SCAN predicts that Mg₂SiO₄ [P3̄m1, no. 164] (at a pressure of 7.5 GPa) (remark: doubtful: it includes the strain energy of another functional's geometry) has an enthalpy relative to the Pnma structure of 69.46 meV/atom.

WC predicts that PdSi [Pm3̄m, no. 221] (at a pressure of 1.5 GPa) (remark: doubtful: it includes the strain energy of another functional's geometry) has an enthalpy relative to the Pnma structure of 267.7 meV/atom.